DFT results

Within r2SCAN+U, BaAlCr$_{2}$O$_{8}$ (P1) (remark: has imaginary modes) is found to have a most imaginary phonon frequency of -36 cm-1.
Ba2MnZrSe5 (Cmc21) (at 300 K) was studied in r2SCAN+rVV10, where its frequency below which heat is carried in 100 nm grains (50%) equals 40 cm-1 and its frequency below which heat is carried in 100 nm grains (90%) equals 100 cm-1.
PrZn$_{3}$P$_{3}$ (P6$_{3}$/mmc) was studied in r2SCAN + SOC (remark: The undoped crystal's own electrons and holes change the coefficient by 10 μV/K or more up to 10¹⁹ per cm³ at 300 K, up to 10²⁰ at 600 K and up to 10²⁰ at 900 K, and the second set's often at heavier doping and lower temperature too. Those values, of which some even have their sign reversed, hang on the gap, and on giving electrons and holes the same relaxation time. r2SCAN usually makes a gap too narrow. In the DFT code and without spin-orbit coupling, HSE06 gives these bands a gap of 0.46 eV), where its undoped conductivity over relaxation time (a, 300 K) equals 0.21 ×10¹⁸ per Ω m s, its undoped conductivity over relaxation time (a, 600 K) equals 2.2 ×10¹⁸ per Ω m s and its undoped conductivity over relaxation time (a, 900 K) equals 6.2 ×10¹⁸ per Ω m s.
Within r2SCAN+rVV10, Hg2SnSe4 (I-4) is found to have a mean on site force constant (Hg) of 65 N/m, a mean on site force constant (Sn) of 187 N/m and a mean on site force constant (Se) of 107 N/m.